compound  space group  case  functional  electron affinity [eV]
ordered CuIn₀.₅Al₀.₅O₂ (010)  C2/m, no. 12  film 4.6 angstroms in thickness  PBE  4.3
Ge2N2O  -  (110) film, about 9 Å thick, with P for the outermost N  HSEsol  4.9
SiGe  Pnma  (001) surface, 3.4 Å film, hydrogen-capped  rev-vdW-DF2  3.5
ordered Ge₀.₅Si₀.₅O₂ (110)  C222₁, no. 20  film 10.0 angstroms in thickness  PBEsol  4.5